Computed values

Crystal & Space group & Functional & Incompressibility [GPa] \\
\hline
Sn2Cd2SSe3 & R3m & MACE-MPA-0 (machine-learned potential) & 53 \\
ordered Nb$_{0.5}$Ta$_{0.5}$Mo$_2$ & P3m1, No. 156 & PET-MAD-S 1.6 (machine-learned potential) & 167 \\